Simulation summary

Q: What does PET-OMat-S (machine-learned potential) give for LiCo3Fe3Ge4 [R3m] (remark: without LO-TO splitting)?
A: The ω$_{max}$(Γ) is 471 cm-1.

Task: estimate the HSE06@PBE result for SnSi5N8 [R-3m].
Answer: calculated smallest valence-to-conduction band gap at the same k-point 3.808 eV

Q: What does GFN1-xTB (tight binding) give for B$_6$P$_5$N [P31m]?
A: The calculated E$_g$ is 2.44 eV.

Q: What does r2SCAN give for CdZnSn$_4$O$_{10}$ [Amm2] (-1% biaxial strain in the (010) plane)?
A: The lattice parameter a is 10.44 Å, the cell length b is 3.978 Å, the cell length c is 10.43 Å, the calculated density is 6.235 g/cm3, the mean distance to the closest neighbouring atom is 2.025 Å and the shortest center-to-vertex distance in the Cd coordination polyhedron is 2.133 Å.

Task: estimate the PBEsol result for Cr2Ga [I4/mmm].
Answer: θ$_D$ from elastic constants 529.7 K

Task: estimate the PBE result for ordered Ge$_{0.25}$Si$_{0.75}$ [P2/m] (+2.4% biaxial strain in the (001) plane).
Answer: lowest zone-center optical phonon frequency (negative if imaginary) 79.45 cm-1

Q: What does PBE give for HfTa$_2$O$_6$ [P-3m1]?
A: The calculated density is 11.12 g/cm3, the mean distance to the closest neighbouring atom is 2.153 Å, the lattice parameter a is 3.625 Å, the cell length c is 8.352 Å and the ⟨d⟩ from the Ta site to its 8 NNs is 2.168 Å.

Task: estimate the PBEsol result for ZnCo$_2$Ge [Fm-3m].
Answer: calculated density 9.378 g/cm3, mean distance to the closest neighbouring atom 2.450 Å, lattice parameter a 5.659 Å and ⟨d⟩ from the Zn site to its 8 NNs 2.450 Å
Experiment gives it a = 5.74 Å (MnCu2Al type).